DFT results

Formula, System, Method, Remark, Result
Mo_2 on the (101) surface of α-cristobalite SiO2 bearing 4.9 Cl atoms per nm², most stable flat-lying geometry, r²SCAN+rVV10, -, closest Mo···Mo contact within the cluster 2.01 angstrom; minimum distance to surface Cl atoms 3.02 angstrom; Bader net charge on the supported cluster (positive = electron-deficient) 0.11 e; net Hirshfeld spin moment of the cluster 0.1 Bohr magnetons; energy to detach the cluster from the support with its shape held frozen (positive if bound) 0.41 eV
the gas-phase reaction Ge(OEt)4 → Ge(OH)(OEt)3 + C2H4, -, r²SCAN-D4//PBE0-D3(BJ), not checked against measurements, Δ‡H at 298 K (one step) 236.2 kJ mol⁻¹